According to LAK ΔSCF on r2SCAN geometries, an O atom (neighbours Zn at 1.99 Å (which has 4 O), In at 2.14 Å (6 O), In at 2.23 Å (6 O), In at 2.35 Å (6 O)) in amorphous mixed oxide of indium, gallium and zinc in the atomic proportions 3:1:1 (defect-free, quenched sample 2) (remark: not checked against measurements; a learned potential made the glass) has an O 1s binding energy relative to the average for oxygen in the defect-free film of -0.47 eV.

At the LAK ΔSCF on r2SCAN geometries level, an O atom (neighbours Ga at 1.82 Å (which has 4 O), Zn at 1.98 Å (5 O), In at 2.26 Å (6 O), Zn at 2.29 Å (4 O); 3.9 Å from the defect) at interstitial H (charge -1; as H on metal; nearest metals Ga at 1.6 Å, Zn at 1.8 Å, Zn at 2.9 Å, Ga at 3.1 Å and Zn at 3.5 Å) in InGaZnO$_4$ with an amorphous structure (remark: not checked against measurements; a learned potential made the glass; usually not the lowest form at this charge; includes a lasting rearrangement of the glass; without the cell's charged background, about 0.2 eV higher per unit of positive charge) shows an O 1s binding energy relative to the average for oxygen in the defect-free film of 0.23 eV.

At the r2SCAN ΔSCF level, the oxygen vacancy in α-Al$_2$O$_3$ in R$\bar{3}$c (charge 0, atom: O with 4 Al at 1.86 to 1.96 Å, 2.5 Å from the defect) (remark: such values missed their lab check) shows a ΔBE(O 1s) vs. defect-free bulk of -0.02 eV, an initial-state O 1s binding-energy shift with respect to the pristine crystal of 0.18 eV and a final-state contribution to the O 1s core-level shift relative to the perfect crystal of -0.20 eV.

According to r2SCAN ΔSCF, an O atom (neighbours Ga at 1.96 Å (which has 5 O), Ga at 2.10 Å (5 O), In at 2.22 Å (6 O)) in amorphous In-Ga-Zn oxide (In:Ga:Zn = 4:2:3) (defect-free, quenched sample 1) (remark: not checked against measurements; a learned potential made the glass) has an O 1s binding energy relative to the average for oxygen in the defect-free film of -0.37 eV.